First-principles data

Within DFT-PBE, the AlGaN$_2$(1 0 0) surface in Pmn2$_1$ (7.9 Å thick film) is found to have an E$_{vac}$ − E$_{VBM}$ of 5.71 eV. AlSc$_2$YN$_4$ in C2/m was studied in PET-OMAD-S (machine-learned potential), where its average volume per atom equals 11.3 Å3/atom. Al3GaO6 in R-3 was studied in DFT-PBE, where its unit-cell edge length a equals 4.929 angstrom and its c lattice constant equals 13.69 angstrom. Within GLLB-SC, PtSnS$_4$ in C2/m is found to have a theoretical E$_g$ of 1.04 eV. Within MACE-MPA-0 (machine-learned potential), v$_{\mathrm{Hf}}^{0}$ in Hf$_2$CO in R-3m (28-atom supercell, referenced to the pure elements) is found to have a defect formation energy of 2.48 eV. AlInScN$_3$ in Cc was studied in DFT-PBE, where its average volume per atom equals 13.5 Å3/atom. Within RPBE, the FeB-type titanium monosilicide(0 0 1) surface (5.0 Å thick film) (remark: doubtful: it includes the strain energy of another functional's geometry) is found to have a surface formation energy of 2.28 J/m². Within r²SCAN+D4, the (001) surface of rock-salt InN in Fm-3m (9.3 Å film) (remark: doubtful: it includes the strain energy of another functional's geometry) is found to have a surface formation energy of 1.19 J/m². Within DFT-PBEsol, the niobium diarsenide(0 1 0) surface in C2/m (5.1 Å thick film) (remark: doubtful: it includes the strain energy of another functional's geometry) is found to have a surface formation energy of 1.86 J/m². Within DFT (LDA), the (110) surface of NiCuAl in F-43m (3.9 Å film) is found to have a WF of 4.69 eV. Within HSE06@PBE, the tetragonal germanium disulfide(1 1 0) surface in I-42d (13.8 Å thick film) is found to have a CBM depth below vacuum of 4.30 eV. Within DFT (r2SCAN), PtSn$_2$S$_5$Se in P3m1 (remark: doubtful: it includes the strain energy of another functional's geometry) is found to have a formation energy of -0.46 eV per atom. Within DFT (LDA), a free-standing 2D crystal of Ge$_2$SiP$_3$ in Cm (2-layer) is found to have a CBM depth below vacuum of 4.31 eV. The (11-20) surface of Al2CS in R-3m (9.6 Å film) was studied in DFT-PBEsol, where its E$_{vac}$ − E$_{VBM}$ equals 4.78 eV. Ti substituting for V (6-fold site) in V2AlO4 in Imma (1 in 8) was studied in DFT-PBEsol, where its substitutional energy equals -1.41 eV. Within RPBE, the Sn$_2$CGe(11-20) surface in R3m (7.9 Å thick film) is found to have a CBM depth below vacuum of 3.90 eV. the anatase titanium dioxide(1 0 0) surface (7.6 Å thick film) was studied in optB88-vdW, where its E$_{vac}$ − E$_{VBM}$ equals 7.50 eV. As measured, TiO2 (anatase, I41/amd) has an ionisation energy of 7.3 eV (valence band maximum relative to vacuum). iridium disulfide in Pa-3 was studied in DFT-PBE (remark: doubtful), where its density of states within about 0.4 eV of the Fermi energy equals 0.691 states/eV per atom. Within BLYP, W$_{\mathrm{Li}}$ in hcp lithium (site fraction 1/48) is found to have a density of states within about 0.4 eV of the Fermi energy of 0.507 states/eV per atom. V$_2$CdMnO$_7$ in C2 was studied in DFT (LDA) (remark: not the ground state), where its density equals 4.695 g/cm^3, its average nearest-neighbor distance equals 1.781 angstrom, its unit-cell edge length a equals 6.490 angstrom, its b-axis length equals 8.603 angstrom, its c lattice constant equals 4.929 angstrom and its cell angle beta (conventional cell) equals 101.5 deg. Within r²SCAN+rVV10, ScMg in P4/mmm is found to have an average volume per atom of 23.1 Å3/atom. Within PET-OMat-S (machine-learned potential), the cubic aluminum phosphide(1 1 0) surface (17.4 Å thick film) is found to have a surface formation energy of 0.89 J/m². In substituting for Sn in SnS2 in I41/amd (1 in 8) was studied in DFT-PBE, where its unit-cell edge length a equals 7.464 angstrom, its c lattice constant equals 10.59 angstrom, its ⟨d⟩ from the doped site to its 6 NNs equals 2.655 angstrom and its volumetric strain based on volume per atom equals 0.398 %. Within DFT-PBE, a neutral P vacancy in Na3Sc3Ag6As4P2 in P321 (36-atom cell) (remark: doubtful: the moment doesn't fit the electron count, so bands are partly filled on this k-mesh) is found to have a net magnetic moment of the simulation cell (spin only) of 0.778 Bohr magnetons and a maximum spin magnetic moment on a single atom of 0.110 Bohr magnetons. BiBa$_2$SbO$_6$ in P4/mmm was studied in PBE+D3(BJ), where its theoretical E$_g$ equals 0.00 eV. Within MACE-MPA-0 (machine-learned potential), the (010) surface of WMo4C5 in Amm2 (7.2 Å film) is found to have a surface formation energy of 3.30 J/m². the rhombohedral cesium germanium chloride(11-20) surface in R3m (3.9 Å thick film) was studied in DFT (r2SCAN), where its E$_{vac}$ − E$_{VBM}$ equals 5.92 eV. Zr4TiC5 in C2/m was studied in DFT-PBE, where its density of states within about 0.2 eV of the Fermi energy equals 0.155 states/eV per atom. the SnCuAs$_2$(1 1 0) surface in I-42d (4.1 Å thick film) was studied in DFT-PBE, where its WF equals 5.03 eV. the tin dioxide(0001) surface in P3$_2$21 (6.4 Å thick film) was studied in HSE06@PBE, where its theoretical smallest valence-to-conduction band gap at the same k-point equals 2.916 eV. Measurements on bulk SnO2 (rutile, P42/mnm) find a band gap of 3.5 eV. Within DFT (LDA), the GeCSi$_6$(0 1 0) surface in Cm (3.7 Å thick film) is found to have an E$_{vac}$ − E$_{VBM}$ of 5.12 eV. the Hf$_3$C$_2$N(0 1 0) surface in Immm (6.8 Å thick film) was studied in SevenNet-0 (machine-learned potential), where its surface formation energy equals 1.59 J/m².